[GGA-PBEsol] ScInCrWO8 in P3m1: volume = 17 Å³ per atom
[DFT-LDA] WIr, slab model of the (110) surface, about 8 Å thick: work function = 4.9 eV
[r²SCAN] monoclinic NiSnTe4 in P2/m, No. 10: density of states within about 0.4 eV of the Fermi level = 0.491 states/eV per atom
[r2SCAN+D3(BJ)] monoclinic H2Ti6O13 in C2/m, No. 12, neutral oxygen vacancy (site 6 of 7), 42-atom cell: calculated widest gap near the Fermi level = 2.307 eV, calculated gap between filled and empty levels = 1.002 eV
[GGA-PBEsol] chalcopyrite CdSiAs2 in I-42d, No. 122: volume = 24 Å³ per atom
[MACE-MPA-0 (machine-learned potential)] tetragonal Mg2SnSiP4 in I-4, No. 82: shear modulus (Hill average) = 28.66 GPa, Young's modulus (Hill average) = 76.53 GPa, elastic constant C11 = 107.7 GPa, elastic constant C12 = 64.96 GPa, elastic constant C13 = 64.61 GPa, elastic constant C33 = 94.60 GPa
[HSE] La3InO6 in Cmc21, Cd substituting for In, 1 in 4: substitution energy = 2.9 eV
[DFT-LDA] In3Ga3SeTe5 in Cm: mean electron effective mass = 0.17 electron masses
[PBEsol+DMFT] orthorhombic Sc2Mn2FeCo3C2 in Fmmm, No. 69: largest lasting moment of a d shell in the paramagnet = 1.283 μB, largest instantaneous moment of a d shell = 2.208 μB, mass enhancement of the quasiparticles = 2.347
[HSE] monoclinic LaTl5S4 (100) surface in C2/m, No. 12, 16.6 Å film: calculated band gap = 1.7 eV
[SOGGA] PbSn3SeS3 in Cm (remark: doubtful: it includes the strain energy of another functional's geometry): energy of mixing from PbSn3S4 and PbSn3Se4 in the Pm structure = 3.842 meV/atom
[HSE] tetragonal CaRhSb2 (100) surface in P4/nmm, No. 129, 10.8 Å film: calculated band gap = 0.0 eV
[rev-vdW-DF2] Ba2Bi in I4/mmm, Pb substituting for Bi, 1 in 10 (remark: doubtful: it includes the strain energy of another functional's geometry): substitution energy = 0.9 eV
[GGA-PBEsol] Ti2PdIn in P4/mmm: density of states within about 0.4 eV of the Fermi level = 1.154 states/eV per atom
[MACE-MPA-0 (machine-learned potential)] orthorhombic La2Ti3MnB4 in C222, No. 21: shear modulus (Hill average) = 29.93 GPa, Young's modulus (Hill average) = 78.40 GPa, highest zone-centre vibration of the computed cell = 474.7 cm⁻¹, energy of mixing from LaMn2B2 and LaTi2B2 in the I4/mmm structure = 35.63 meV/atom, Poisson's ratio (Hill average) = 0.310, longitudinal speed of sound in a polycrystal = 4.445 km/s
[r²SCAN] orthorhombic SrPb3Ti4O12 in Amm2, No. 38, neutral oxygen vacancy (site 3 of 5), 40-atom cell: mean outward shift of the defect site's first shell of neighbours = 0.063 Å, largest shift of a host atom = 0.302 Å
[r²SCAN] Fe2C, (010) film, about 10 Å thick, with Cr for the outermost Fe: density of states within about 0.2 eV of the Fermi level = 0.508 states/eV per atom, spin polarisation near the Fermi level = -20.76 %, largest spin moment on one atom = 3.138 μB
[HSE] hexagonal Y8IrSi15 in P-6m2, No. 187: density of states within about 0.4 eV of the Fermi level = 0.350 states/eV per atom
[r2SCAN+SOC] tetragonal TaPd2Cu (110) surface in P4/mmm, No. 123, 4.0 Å film: density of states within about 0.2 eV of the Fermi level = 0.852 states/eV per atom
[N12] tetragonal Sr2Cu4GeAs3 in P-4m2, No. 115, neutral strontium vacancy, 30-atom cell: density of states within about 0.4 eV of the Fermi level = 0.365 states/eV per atom
[HSE] orthorhombic Au5Cu (010) surface in Amm2, No. 38, 7.1 Å film: density of states within about 0.2 eV of the Fermi level = 0.221 states/eV per atom
[HISS] rhombohedral Mg2AlBiO6 in R3, No. 146, neutral oxygen vacancy (site 2 of 2), 40-atom cell: calculated gap between filled and empty levels = 2.623 eV
[HSE] orthorhombic FeCoNi (001) surface in Pnma, No. 62, 11.2 Å film: work function = 3.9 eV
[r²SCAN] rhombohedral La2Co2Si in R-3m, No. 166, substitutional manganese impurity at the cobalt site, 1 in 14: lattice constant a = 3.977 Å, lattice constant c = 25.47 Å, mean distance from the doped site to its 10 nearest neighbours = 2.673 Å, change in volume per atom = -0.075 %
[r²SCAN] cubic Sr2Ca6Ir (111) surface in Fm-3m, No. 225, 19.5 Å film: work function = 2.7 eV
[HSE] AgTeCl3F3 in Fmm2 (remark: doubtful: it includes the strain energy of another functional's geometry): formation energy = -1.1 eV per atom
[r2SCAN-L] TaWSi4 in C2/m, neutral Ta vacancy, 36-atom cell: density of states within about 0.4 eV of the Fermi level = 0.297 states/eV per atom
[DFT-LDA] Ti4CrAlN2 in P-6m2, (11-20) surface, 5.9 Å film (remark: doubtful): density of states within about 0.2 eV of the Fermi level = 0.784 states/eV per atom, spin polarisation near the Fermi level = -13.11 %, largest spin moment on one atom = 2.957 μB
[LDA (VWN)] 1T-ZrTe2: density of states within about 0.4 eV of the Fermi level = 0.327 states/eV per atom
[HSE] tetragonal Y6ZnGeN8 in P-42m, No. 111, neutral nitrogen vacancy (next to 3 Y and 1 Zn), 32-atom cell: calculated widest gap near the Fermi level = 0.512 eV, calculated gap between filled and empty levels = 0.000 eV
[GGA-PBEsol] trigonal Sr2TeBr2 (11-20) surface in P-3m1, No. 164, 9.5 Å film: electron affinity = 2.2 eV
[r²SCAN] PbSe in P63/mmc, (11-20) surface, 8.4 Å film: surface energy = 0.3 J/m²